Computed values

| crystal | symmetry | method | Poisson's ratio (Voigt–Reuss–Hill average) | aggregate compressional wave velocity V$_{P}$ [km/s] | aggregate shear-wave velocity V$_{S}$ [km/s] | Θ$_{D}$ (elastic) [K] |
|---|---|---|---|---|---|---|
| cubic Pt$_{3}$Cd | Pm$\bar{3}$m | GGA-PBE | 0.372 | 3.854 | 1.739 | 229.3 |